Computed values

- a-SiO2 (4.1 OH/nm²), reaction O-H* + Ru(cymene)(chd) → O-Ru(chd)(cymene·H)* (Ru(cymene)(chd) = (1,3-cyclohexadiene)(p-cymene)ruthenium) at a full inhibitor layer of (dimethylamino)trimethylsilane (bound by SiMe3(NMe2) + H* → SiC3H9* + C2H7N; 2.8 per nm²), 1.45 nm² surface unit cell, gas-phase pressure of 10 Pa: transition-state theory on ωB97M-V//r2SCAN+rVV10 (remark: not checked against measurements; from a constrained structure, not a true saddle; includes a rearrangement of the surface; one patch of a glass that a learned potential made; the slab has a lower form; with estimated vibrations) log10 of the surface reaction rate constant relative to the adsorbed state, k in s⁻¹, T = 250 °C -34.4